First-principles data

| Formula | Space group | Case | Functional | Remark | Result | experimental value |
|---|---|---|---|---|---|---|
| BeCd3Zn6S10 | Pm | - | PET-MAD-S 1.6+D3(BJ) (machine-learned potential) | - | bulk modulus B_0 73 GPa | - |
| RbAgHgS2 | I-4m2 | - | HSE06 | - | calculated E_gap 1.2 eV | - |
| HfCdMg2 | P4/mmm | - | r2SCAN | - | volume per atom 21 Å³ per atom | - |
| Mn6ZnSnN2 | P4/mmm | +2% axial strain in the [100] direction | PBEsol | - | magnetization M 0.6 μB/atom | - |
| Al2PAs | P3m1 | - | MACE-MPA-0 (machine-learned potential) | - | lowest zone-center optical phonon frequency (negative if imaginary) 67.90 cm-1 | - |
| NiZn7 | Fm-3m | - | r²SCAN-L | - | D(E) averaged from about 0.2 eV below to about 0.2 eV above E_F 0.254 states/eV per atom | - |
| C4H16Cl6N2Pt | Immm | -2.4% axial strain in the [100] direction | GW (G0W0 from r²SCAN) | - | calculated lowest direct bandgap 4.971 eV | - |
| V2Pt2S6TeSe | P1 | ferromagnetic (001) planes stacked antiferromagnetically | rVV10 | - | volume per atom 20 Å³ per atom | - |
| IrRu | P-3m1 | - | HSEsol | - | volume per atom 13 Å³ per atom | - |
| lanthanum orthoferrite | R-3c | FM configuration | WC | - | D(E) averaged from about 0.4 eV below to about 0.4 eV above E_F 0.515 states/eV per atom; spin polarization near the Fermi level -60.36 %; highest spin moment of any atom 2.862 μ_B | LaFeO3 (Pnma): ordered moment 4.6 μB (for Fe) |
| PtIr4Al5 | P4/m | - | LDA | - | calculated E_gap 0.0 eV | - |
| MoAg2Co | Cmcm | - | r2SCAN | - | D(E) averaged from about 0.2 eV below to about 0.2 eV above E_F 0.976 states/eV per atom | - |
| MgHg2Zn3Te6 | P3m1 | under biaxial strain of -1.2% in the (10-10) plane | r2SCAN | - | calculated E_gap 0.7 eV | - |
| C32H34N2O2S2 | P-1 | at 3 GPa | rVV10 | doubtful | conduction-band effective mass 1.80 m_e | - |
| ScZr2Rh4Zn | R-3m | under biaxial strain of -1.5% in the (11-20) plane | r2SCAN | - | volume per atom 16 Å³ per atom | - |
| Sc3Ru2Ga | P4/mmm | - | PBEsol | - | volume per atom 17 Å³ per atom | - |